{"formula": "4H-SiC", "sg": "P63mc, hexagonal", "case": "O–H complex (O(C)–H(i)), lowest-energy configuration for each charge state", "xc": "HSE06", "remark": "the pair may not be bound; not checked against measurements", "relaxation volume in charge state +3 with the Fermi level at the valence band maximum [Å3]": 1.2, "V_rel (q = +3, E_F = CBM) [Å3]": 2.2, "strain derivative of the defect formation energy, dE_f/dε, for biaxial tension in the (001) plane, q = +3, E_F at the VBM [meV/%]": -122, "dE_f/dε for uniaxial stress ∥ [100] (ε > 0 in tension, q = +3, E_F = E_VBM, min. over orientations) [meV/%]": -77, "strain coefficient of the formation energy (tension positive) for uniaxial loading along [100] with free lateral relaxation, most positive over orientations, charge +3, Fermi level at E_V [meV/%]": -27}
{"formula": "monoclinic HfO2", "sg": "P21/c, monoclinic", "case": "Co interstitial (Co(i)), lowest-energy configuration for each charge state", "xc": "HSE06", "remark": "not checked against measurements", "relaxation volume in charge state +1 with the Fermi level at the valence band maximum [Å3]": 6.0, "V_rel (q = +1, E_F = CBM) [Å3]": 6.1}
{"formula": "alpha-Al2O3", "sg": "R-3c, rhombohedral", "case": "N–H complex (N(O)–H(i)), lowest-energy configuration for each charge state", "xc": "DD-r²SCAN", "remark": "the pair may not be bound; not checked against measurements", "relaxation volume in charge state -2 with the Fermi level at the valence band maximum [Å3]": 9.1, "V_rel (q = -2, E_F = CBM) [Å3]": -7.0, "strain derivative of the defect formation energy, dE_f/dε, for biaxial tension in the (001) plane, q = -2, E_F at the VBM [meV/%]": -587, "dE_f/dε for uniaxial stress ∥ [100] (ε > 0 in tension, q = -2, E_F = E_VBM, min. over orientations) [meV/%]": -229, "strain coefficient of the formation energy (tension positive) for uniaxial loading along [100] with free lateral relaxation, most positive over orientations, charge -2, Fermi level at E_V [meV/%]": -184}
{"formula": "diamond cubic Si", "case": "Cu at a substitutional site (CuSi), lowest-energy configuration for each charge state", "xc": "DD-r²SCAN", "relaxation volume in charge state -2 with the Fermi level at the valence band maximum [Å3]": -3.9, "V_rel (q = -2, E_F = CBM) [Å3]": 1.6, "lower bound over defect orientations of the formation energy change per unit tensile biaxial strain in the (001) plane, charge -2, Fermi level at VBM [meV/%]": -47, "biaxial strain coefficient of the defect formation energy ((001) plane, tensile positive), highest value over all orientations, charge state -2, Fermi energy at the valence-band edge [meV/%]": 68, "dE_f/dε for uniaxial stress ∥ [110] (ε > 0 in tension, q = -2, E_F = E_VBM, min. over orientations) [meV/%]": -22, "strain coefficient of the formation energy (tension positive) for uniaxial loading along [110] with free lateral relaxation, most positive over orientations, charge -2, Fermi level at E_V [meV/%]": 32}
{"formula": "B1 TiC", "case": "Cr-for-Ti substitution (CrTi)", "xc": "PBEsol", "remark": "not checked against measurements", "relaxation volume [Å3]": -4.1, "on-site magnetic moment of the solute [μB]": 0.0, "total magnetization change on defect formation [μB]": 0.0, "strain derivative of the formation energy under tensile biaxial strain in the (001) plane [meV/%]": 106, "strain coefficient of the formation energy for uniaxial stress along [100], tension positive [meV/%]": 43}
{"formula": "zircon-type HfSiO4", "case": "Cu-for-Hf substitution (CuHf), lowest-energy configuration for each charge state", "xc": "r2SCAN", "remark": "not checked against measurements", "relaxation volume in charge state -2 with the Fermi level at the valence band maximum [Å3]": 0.8, "V_rel (q = -2, E_F = CBM) [Å3]": -7.1}
{"formula": "wurtzite GaN", "sg": "P63mc, hexagonal", "case": "Pb-for-Ga substitution (PbGa), lowest-energy configuration for each charge state", "xc": "HSE06", "remark": "not checked against measurements", "relaxation volume in charge state +1 with the Fermi level at the valence band maximum [Å3]": 10.0, "V_rel (q = +1, E_F = CBM) [Å3]": 16.1, "strain derivative of the defect formation energy, dE_f/dε, for biaxial tension in the (001) plane, q = +1, E_F at the VBM [meV/%]": -215, "∂E_form/∂ε for [100] uniaxial loading with free lateral relaxation, tensile strain positive, charge +1, Fermi energy at the VBM [meV/%]": -73}
{"formula": "bixbyite In2O3", "sg": "Ia-3, cubic", "case": "N–vacancy complex (NO–VO), lowest-energy structure on the migration pathway", "xc": "r2SCAN", "remark": "a rival form or path lies close; not checked against measurements", "relaxation volume in charge state +1 with the Fermi level at the valence band maximum [Å3]": 4.3, "V_rel (q = +1, E_F = CBM) [Å3]": 9.7}
{"formula": "monoclinic Ga2O3", "case": "vacant O site (VO), lowest-energy configuration for each charge state", "xc": "HSE06", "remark": "not checked against measurements", "relaxation volume in charge state 0 [Å3]": -2.4, "formation energy sensitivity to equibiaxial tensile strain in the (001) plane for the defect with charge 0, ∂E_form/∂ε [meV/%]": 83, "dE_f/dε (uniaxial stress ∥ [100], tensile ε > 0, q = 0) [meV/%]": -44}
{"formula": "InGaZnO4 (indium gallium zinc oxide)", "sg": "P2/m, monoclinic", "case": "Li–vacancy complex (LiZn–VIn), ordered-cation model, ground-state structure for each q", "xc": "HSE06", "remark": "the pair may not be bound; an unsure charge correction; not checked against measurements", "relaxation volume in charge state -3 with the Fermi level at the valence band maximum [Å3]": -0.8, "V_rel (q = -3, E_F = CBM) [Å3]": -11.9}
{"formula": "wurtzite AlN", "case": "Li interstitial (Li(i)), lowest-energy structure on the migration pathway", "xc": "HSE06", "remark": "not checked against measurements", "relaxation volume in charge state +1 with the Fermi level at the valence band maximum [Å3]": 4.0, "V_rel (q = +1, E_F = CBM) [Å3]": 11.0}
{"formula": "hcp Ru", "case": "Sn at a substitutional site (SnRu)", "xc": "RPBE", "remark": "the same calculation in PBEsol missed its lab check", "relaxation volume [Å3]": 6.4, "strain derivative of the formation energy under tensile biaxial strain in the (001) plane [meV/%]": -126, "strain coefficient of the formation energy for uniaxial stress along [100], tension positive [meV/%]": -47}